NaI (100)/AgGaTe2 (110), coincidence cell 2 was studied in r2SCAN+rVV10, where its work of interfacial separation equals 0.210 J m⁻², its shortest film–substrate distance equals 2.83 angstrom and its interface dipole equals -0.423 eV.

Within r2SCAN+rVV10, CaI2 (0001)/hexagonal CdSe (0001)A is found to have a work of interfacial separation of 0.250 J m⁻², a shortest film–substrate distance of 3.44 angstrom and an interface dipole of -0.510 eV.

Within r2SCAN+rVV10, MgS (100)/Bi2GeTe4 (0001) is found to have a work of interfacial separation of 0.322 J m⁻², a shortest film–substrate distance of 3.28 angstrom and an interface dipole of 0.101 eV.

Within r2SCAN+rVV10, TiO2 (101) [P4_2/mnm]/LaGaO3 (110) is found to have a work of interfacial separation of 1.93 J m⁻², a shortest film–substrate distance of 1.88 angstrom and an interface dipole of 1.09 eV.

BaO2 (001)/SrO2 (001) was studied in r2SCAN+rVV10, where its work of interfacial separation equals 0.434 J m⁻², its shortest film–substrate distance equals 2.48 angstrom and its interface dipole equals -0.0167 eV.

R-3c NaNO3(10-14) on P2/c InTaO4(110) was studied in r2SCAN+rVV10, where its work of interfacial separation equals 0.737 J m⁻², its shortest film–substrate distance equals 2.25 angstrom and its interface dipole equals -1.39 eV.

Within r2SCAN+rVV10, F-43m ZnTe(111)A on R-3m Sb2Te3(0001), fit 2 is found to have a work of interfacial separation of 0.368 J m⁻², a shortest film–substrate distance of 2.95 angstrom and an interface dipole of 0.343 eV.

LiCl (100)/Ca2Ta2O7 (110) was studied in r2SCAN+rVV10, where its work of interfacial separation equals 0.615 J m⁻², its shortest film–substrate distance equals 1.92 angstrom and its interface dipole equals 0.335 eV.